Calculated properties

We ran PET-OMat-S (machine-learned potential) on L21 MnNi$_{2}$Ge (+3% uniaxial strain along [001], other dimensions held) and found that its elastic strain energy is 5.103 meV/atom and its tension-positive uniaxial stress is 4.344 GPa.

When ZrCl$_{4}$ [P2/c, monoclinic] (-4.5% uniaxial strain along [010], other dimensions held) is calculated with PBE+D3(BJ), the mean NN distance is 2.394 angstrom, the minimum first-shell coordination distance d$_{min}$ of Zr is 2.323 angstrom and the maximum first-shell Zr–neighbour separation r$_{max}$ is 2.660 angstrom.